Q: What does TASK give for MgBeSe2 (I-42d)?
A: The computed widest gap near the Fermi level is 4.288 eV and the computed gap between filled and empty levels is 4.288 eV.

Q: What does LC-ωPBE give for an In_Al^{0} center in In5Al2As7 (I-4m2) (28-atom host supercell)?
A: The computed widest gap near the Fermi level is 5.164 eV and the computed gap between filled and empty levels is 5.164 eV.

Q: What does LAK give for an In_Cd center in CdAl2SnO6 (P-3m1) (sublattice concentration 1/4)?
A: The computed widest gap near the Fermi level is 0.437 eV and the computed gap between filled and empty levels is 0.000 eV.

Task: estimate the r2SCAN+D3(BJ)-ATM result for a P_Se center (site 4 of 4) in InGa2TeSe2 (P1) (sublattice concentration 1/12).
Answer: computed widest gap near the Fermi level 0.670 eV and computed gap between filled and empty levels 0.000 eV

Task: estimate the DD-RSH-CAM result for a v_O^{0} center (site 2 of 4) in CaB2O4 (P1) (28-atom host supercell).
Answer: computed widest gap near the Fermi level 7.269 eV and computed gap between filled and empty levels 7.269 eV

Task: estimate the DFT-r2SCAN result for a F_i^{0} center in In2GaAl3Sb6 (P-4m2) (24-atom host supercell).
Answer: computed widest gap near the Fermi level 0.667 eV and computed gap between filled and empty levels 0.000 eV

Task: estimate the DD-RSH-CAM result for a v_Al^{0} center in GaAlS3 (Cmc21) (30-atom host supercell).
Answer: computed widest gap near the Fermi level 2.423 eV, computed gap between filled and empty levels 0.735 eV, net spin moment of the cell 3 μB and largest spin moment on one atom 0.579 μB

Task: estimate the DFT-HSE06 result for Eu2SiS4 (P21/m).
Answer: computed widest gap near the Fermi level 1.588 eV, computed gap between filled and empty levels 1.588 eV and largest spin moment on one atom 6.933 μB

Q: What does Hartree-Fock give for a v_In^{0} center (site 2 of 5) in ordered In0.625Al0.375P0.875As0.125 (R3m) (64-atom host supercell) (remark: doubtful: the moment doesn't fit the electron count, so bands are partly filled on this k-mesh)?
A: The computed widest gap near the Fermi level is 0.916 eV and the computed gap between filled and empty levels is 0.000 eV.

Task: estimate the rMS-RPBEl result for SrBi2O6 (P-31m) (remark: doubtful).
Answer: computed widest gap near the Fermi level 1.984 eV
In the lab, it shows an optical gap of 1.93 eV (diffuse reflectance).

Q: What does GAM give for a Se_S center (site 1 of 3) in Ag3AsS4 (Pmn21) (sublattice concentration 1/16) (remark: doubtful)?
A: The computed widest gap near the Fermi level is 0.876 eV.

Task: estimate the DFT-HSE06 result for a Zn_Cr center in Cr2Si2O7 (C2/m) (sublattice concentration 1/6) (remark: not the ground state).
Answer: computed widest gap near the Fermi level 3.321 eV, computed gap between filled and empty levels 0.049 eV, net spin moment of the cell 14 μB and largest spin moment on one atom 2.600 μB

Task: estimate the TASK result for a H_i^{0} center in InAl5N5P (Cm) (36-atom host supercell).
Answer: computed widest gap near the Fermi level 1.399 eV and computed gap between filled and empty levels 0.000 eV

Task: estimate the HSEsol result for a v_As^{0} center in a sheet of SrGe2As2 (35-atom host supercell) (remark: doubtful).
Answer: computed widest gap near the Fermi level 0.434 eV and computed gap between filled and empty levels 0.434 eV

Q: What does DFT-HSE06 give for a neutral Ga-on-As antisite in GaAlPAs (Pmm2) (32-atom cell) (remark: doubtful)?
A: The computed widest gap near the Fermi level is 0.580 eV and the net spin moment of the cell is 0.000 μB.

Task: estimate the DFT-PBEsol result for In2AlP2As (P3m1).
Answer: computed widest gap near the Fermi level 0.557 eV and computed gap between filled and empty levels 0.557 eV